Simulation summary

Formula, Space group, Case, Method, Average lattice thermal conductivity at room temperature [W m-1 K-1], Phonon thermal conductivity perpendicular to the c-axis at room temperature [W m-1 K-1], Lattice contribution to the c-axis thermal conductivity at room temperature [W m-1 K-1], Average lattice thermal conductivity of the isotopically pure crystal at room temperature [W m-1 K-1]
rocksalt SrS, -, +2.4% uniaxial strain parallel to [111], PET-OMAD-S (machine-learned potential), 9.715, 9.741, 9.664, 9.773
Li2CN2, No. 139, +3.6% [100]/[001] shear strain, PET-MAD-S 1.6 (machine-learned potential), 15.11, 16.87, 11.60, 15.38